## Ba4Te2SeS (space group P2/m, No. 10), n-type carriers
HSE06 with spin–orbit coupling results
600 K Seebeck coefficient when doped to 1e+18 carriers per cubic centimeter: -583 uV/K
600 K Seebeck coefficient when doped to 1e+19 carriers per cubic centimeter: -385 uV/K
600 K Seebeck coefficient when doped to 1e+20 carriers per cubic centimeter: -196 uV/K
600 K Seebeck coefficient when doped to 1e+21 carriers per cubic centimeter: -62 uV/K